First-principles data

HSE06 run on ordered K₁.₇₅Na₀.₂₅O (Imm2, No. 44) finished: energy of mixing from K2O and Na2O in the P42/mnm structure = 12.77 meV/atom